First-principles data

- β-GaN: GGA-PBEsol computed electronic band gap 1.43 eV; vs measured: band gap = 3.3 eV (cubic)
- InAlPAs (space group R3m), neutral arsenic-on-indium antisite defect, 28-atom host supercell, chemical potentials taken from the elemental phases: GGA-PBE (remark: doubtful: it includes the strain energy of another functional's geometry) E_f 1.64 eV